[r²SCAN] RbRhS₂ [R3̄m, #166]: B0 = 71 GPa
[PET-MAD-S 1.6 (machine-learned potential)] CoPdNi₂Si₄ [Pm, #6], -1.5% (001) biaxial strain: strain energy = 4.552 meV per atom, average in-plane stress (σxx + σyy)/2 (tensile > 0) = -4.128 GPa
[PBEsol] cubic Laves phase ZrCo₂, +1% (001) biaxial strain: lowest zone-centre optic mode frequency (negative when imaginary) = 103.4 1/cm
[HSE06] Ta₄RhFe₃ [P4/mmm, #123]: net magnetic moment μ = 0.61 μ_B/atom
[HSE06+D3] C₆H₁₀Cl₄N₄Pt [P1̄, #2]: longest Pt–neighbour distance in the first coordination sphere = 2.302 Å
[r²SCAN+D3(BJ)] Cl [C2/m]: computed lowest direct bandgap = 2.361 eV
[PBEsol+DMFT] Ti₂Cr₂CN₃ [Cmm2, #35], +1% [001] uniaxial strain: largest screened d-shell local moment in the paramagnetic phase = 2.499 μB, largest instantaneous d-shell magnetic moment = 2.871 μB
[TPSS] Sc₂Ti₂BiSb [I4mm, #107] (remark: doubtful: it includes the strain energy of another functional's geometry): heat of formation = -0.59 eV/atom